Calculations on Si: the Si(001) surface with 1 Cl and 2 F added, and 1 Si removed, structure 230415 with PBEsol yield a net change in energy since the start of -0.74 eV.